Simulation summary

At the r2SCAN+D3(BJ) level, molybdenum diphosphide (MoP2) (C2/m) (ε_biax = -1.5% in the (001) plane) shows a volume of 14 Å³/atom. At the hybrid DFT (HSE06) level, Mo2BSi (P63/mmc) shows a density of states within about 0.2 eV of the Fermi level of 0.336 states/eV per atom. At the MS-B86bl level, Ti2AlN (P6_3/mmc) shows a density of states within about 0.2 eV of the Fermi level of 0.445 states/eV per atom. According to MACE-MPA-0 (machine-learned potential), W2VC2Si (Amm2) has a bulk modulus of 247 GPa. According to r2SCAN+rVV10, In6AlP4As3 (R3m) has a formation energy of -0.4 eV/atom. At the DFT (r2SCAN) level, Lu2Zr2O7 (C2/m) shows a density of 6.171 g/cm³, a mean distance to the nearest neighbour of 2.015 Å, a lattice constant a of 6.856 Å, a lattice constant c of 5.538 Å, a β of the conventional cell of 100.0 ° and a mean distance from the Lu site to its 6 nearest neighbours of 2.247 Å. At the DFT (PBEsol) level, Pb6S5Se (C2/m) shows a bulk modulus of 59 GPa. At the DFT-LDA level, Sr2ZnAgP2 (P-6m2) (remark: doubtful: it includes the strain energy of another functional's geometry) shows a formation energy of -0.7 eV/atom. According to DFT (PBEsol), Pb2O3 (P21/c) (remark: without LO-TO splitting) has a highest zone-center phonon frequency of 546 cm-1. At the hybrid DFT (HSE06) level, InGa4As5 (I-4m2) shows a computed smallest direct gap of 1.032 eV. Measurements on Ga0.8In0.2As (alloy, F-43m) find a band gap of 1.13 eV (film, 300 K, direct; epitaxial single crystal on (100) GaAs, n = 1e17-1e18 cm-3, electroreflectance). According to hybrid DFT (HSE06), CdAlSiN3 (P2_1) ((100) plane strained biaxially by +3%, remaining dimensions unchanged) has a mean distance to the nearest neighbour of 1.874 Å, a shortest distance from Al to its first shell of neighbours of 1.901 Å and a longest distance from Al to its first shell of neighbours of 1.963 Å. According to DFT (r2SCAN), CaAl2Ga2O7 (P-1) has a mean electronic relative permittivity of 2.893 and a long-wavelength refractive index (mean over directions) of 1.701.